Task: estimate the HSE06+D3 result for Ge2P2Se6 (P2_1/c, no. 14).
Answer: volume 24 Å3/atom

Task: estimate the r2SCAN+rVV10 result for RbLi4Ti16Ga14Al4 (P4/mmm).
Answer: E_f -0.5 eV per atom

Task: estimate the G0W0 with spin-orbit coupling result for Be3WN4 (Pmn2_1, no. 31).
Answer: theoretical bandgap energy 4.4 eV

Q: What does DFT (r2SCAN) give for CaYbS2 (R-3m, no. 166)?
A: The density is 5.16 g/cm^3, the energy relative to the most stable decomposition products is 10 meV atom⁻¹ and the cohesive energy of the solid is 4.96 eV per atom.

Task: estimate the G0W0 from r2SCAN (with r2SCAN's spin-orbit coupling added) result for MgGeAs2 (I-42d, no. 122).
Answer: theoretical energy difference between the lowest direct and fundamental quasiparticle gaps (G₀W₀ including spin–orbit coupling) 0.00 eV

Task: estimate the DFT (r2SCAN) result for Ir3Pt5P3 (Pmmm, no. 47).
Answer: density 16.71 g/cm^3, energy relative to the most stable decomposition products 33 meV atom⁻¹, cohesive energy of the solid 5.83 eV per atom and density of states at the Fermi energy 0.35 per eV per atom

Q: What does DFT (r2SCAN) give for VP2O7 (P-1) (remark: the magnetic order is undecided)?
A: The highest magnetic moment on any atom is 0.82 Bohr magnetons, the magnetic polarization J is 0.09 T and the lowest energy among non-FM spin configurations, referenced to FM is 1 meV per magnetic atom.

Task: estimate the hybrid DFT (HSE06) result for Sb(SO4)F3 (P2_13, no. 198).
Answer: theoretical bandgap energy 5.4 eV

Q: What does DFT (r2SCAN) give for the (02-1) face of Gd4NiHf2O12 (P-1, no. 2) (remark: on (02−1), C next to Ni, H to Ni and O)?
A: The CH4 dissociation barrier starting from the gas-phase molecule at the DFT level used is 0.50 eV, the ΔE‡(CH4* dissociation, this run's XC functional) is 0.69 eV and the CH4 dissociation TS energy (functional used in this trial) is 0.50 eV.

Task: estimate the r2SCAN+U ΔSCF, scaled to measurement result for ordered LiSrGa0.5Al0.5N2 (P-1, no. 2).
Answer: estimated lowest 4f→5d absorption energy of Ce³⁺ 1.78 eV

Task: estimate the DFT (r2SCAN) result for LiCa2YS4 (Cmmm).
Answer: density 2.86 g/cm^3 and cohesive energy of the solid 4.99 eV per atom

Task: estimate the DFT (r2SCAN) result for B2 LiPd.
Answer: E_f -0.4 eV per atom

Q: What does DFT (r2SCAN) give for GaPaSe4 (P4/nbm, no. 125) (elements: metals)?
A: The minimum swap energy ΔE_swap over pairs of unlike atoms is 2.58 eV.

Q: What does a learned potential, in random cells that it relaxed and DFT didn't give for MgIn4Te4 (R-3m, no. 166) (pair: In Mg)?
A: The E_ord (MLIP energies, cells relaxed with the MLIP and not DFT) is 38 meV atom⁻¹.

Task: estimate the DFT (r2SCAN) result for the (110) surface of Li3LaN2 (I-42d).
Answer: specific surface energy 0.3 J m⁻²

Q: What does HSEsol give for Zn16Ge15BiSb31Te (P1, no. 1)?
A: The volume is 28 Å3/atom.

Task: estimate the r2SCAN+rVV10 result for Ni3CrO4(SO4)2 (P-1, no. 2).
Answer: shear modulus G 60 GPa and elastic modulus (E) 150 GPa

Q: What does DFT (r2SCAN) give for Ta3Ni7Sb2 (P-4m2, no. 115)?
A: The shear modulus G is 39 GPa and the elastic modulus (E) is 101 GPa.

Task: estimate the DFT (r2SCAN) result for the (112) surface of Zr3As (Cmcm).
Answer: vacuum work function 3.8 eV

Q: What does r2SCAN+U (on a learned potential's structures, which DFT didn't relax again where its forces were small, with any size correction from that potential's own relaxations) give for Zn11Fe6Ti6O32 (R32, no. 155) (ion: Cu, by: interstitial, directions: 1)?
A: The E_m (Cu_i, lowest-barrier path) is 1.94 eV.

Q: What does DFT (r2SCAN) give for Ta2HgC (P-3m1)?
A: The volume is 16 Å3/atom.

Task: estimate the DFT (r2SCAN) result for Zr3Pb2C2 (R-3m, no. 166).
Answer: density 9.08 g/cm^3, cohesive energy of the solid 6.11 eV per atom and density of states at the Fermi energy 0.342 per eV per atom

Q: What does DFT (PBEsol) give for SrGeO2 (P2_1/m, no. 11)?
A: The shallow-donor binding energy in the hydrogenic effective-mass approximation is 109.4 meV, the donor Bohr radius is 5.8 Å, the hydrogenic acceptor level depth E_A − E_V is 122.1 meV, the effective acceptor Bohr radius a_A is 4.8 Å and the static dielectric constant for point-charge screening is 11.5.

Q: What does DFT (r2SCAN) give for a neutral Ni vacancy (V_Ni) in NiPd3Be4 (P4/mmm, no. 123)?
A: The net moment change per monovacancy (ΔM_vac) is 0.00 Bohr magnetons.